[r2SCAN+D4] triclinic Y2Hg9Ge4F24 (space group P-1, No. 2): density of states at the Fermi level = 0.054 per eV per atom
[r2SCAN+rVV10] tetragonal Ag2CuSbTe4 (space group I-42m, No. 121): mass density = 6.16 g/cm^3, energy relative to the most stable decomposition products = 78 meV per atom, cohesive energy E_c = 2.92 eV atom⁻¹, density of states at the Fermi level = 0.32 per eV per atom
[HSE06 hybrid DFT] tetragonal CuFeSe2 (space group P-4m2, No. 115): calculated energy gap = 1.30 eV
[Boltzmann equation in r2SCAN+U] monoclinic CsCuO (space group P2_1/c, No. 14), temperature: 300: average lattice thermal conductivity at room temperature (r2SCAN+U) = 0.46 W/(m·K), κ_lat along the lowest-conductivity axis (T = 300 K, BTE, r²SCAN+U) = 0.34 W/(m·K), lattice thermal conductivity anisotropy κ_max/κ_min at room temperature (r2SCAN+U, BTE) = 1.94, mean phonon Γ/ω at room temperature (r2SCAN+U BTE) = 6.20 %, wave-like tunneling fraction of the lattice thermal conductivity at room temperature from the Boltzmann transport equation with r2SCAN+U = 49.00 %